DFT results

compound & space group & system & functional & W_ad on Al(001) (r²SCAN+rVV10) [J/m²] \\
\hline
Y4In2O & I4/mmm & partner: Al(001), face: (0 0 1) & r2SCAN+rVV10 & 1.87 \\